Calculated properties

Calculations on TcTa2SbS6 (C2/m, monoclinic) with optB86b-vdW yield a net magnetization of 0.0 μB/atom.
Calculations on Ba2AgPF2 (P63/mmc, hexagonal) with r2SCAN yield a net magnetization of 0.0 μB/atom.
Calculations on AgPt5Si (P4/mmm, tetragonal) with r2SCAN yield a net magnetization of 0.0 μB/atom.
With r2SCAN+rVV10, we obtain for BaAgO2 (P4/mmm, tetragonal) a net magnetization of 0.0 μB/atom.